Calculated properties

Q: What does HSE06 give for the (H_{i} + H_{i}) complex in theta-Al2O3 [#12] (charge +1, spin 1/2, about C1 symmetry, nucleus: H with 1 O at 0.97 Å, part of the defect, 2.94 Å from the atom with the most spin) (remark: this charge is never the stable one)?
A: The principal ¹H hyperfine value (smallest in size) is -1.93 MHz, the principal ¹H hyperfine value (middle in size) is -2.26 MHz and the principal ¹H hyperfine value (largest in size) is 4.45 MHz.

Task: estimate the HSE06 result for the (Zn_{Ga} + H_{i}) complex in 3C-GaP (charge -1, spin 1/2, about Cs symmetry, nucleus: H with 1 P at 1.51 Å, part of the defect, 4.08 Å from the atom with the most spin) (remark: this charge is never the stable one).
Answer: principal ¹H hyperfine value (smallest in size) 404 MHz, principal ¹H hyperfine value (middle in size) 405 MHz and principal ¹H hyperfine value (largest in size) 406 MHz

Task: estimate the HSE06 result for Sc on Hf's site next to interstitial H in HfO2 [Pca21] (charge -1, spin 1/2, about C1 symmetry, nucleus: H with 1 O at 1.03 Å, 2 Hf at 2.32 to 2.57 Å and 1 Sc at 2.39 Å, part of the defect and with the most spin) (remark: this charge is never the stable one; the electron may be partly the host's own).
Answer: principal ¹H hyperfine value (smallest in size) -1.34 MHz, principal ¹H hyperfine value (middle in size) -6.83 MHz and principal ¹H hyperfine value (largest in size) 59.9 MHz

Q: What does HSE06 give for the (V_{In} + H_{i}) complex in cubic InP [#216] (charge -1, spin 1/2, about Cs symmetry, nucleus: H with 1 P at 1.42 Å, part of the defect, 3.41 Å from the atom with the most spin)?
A: The principal ¹H hyperfine value (smallest in size) is -1.08 MHz, the principal ¹H hyperfine value (middle in size) is -1.36 MHz and the principal ¹H hyperfine value (largest in size) is 4.82 MHz.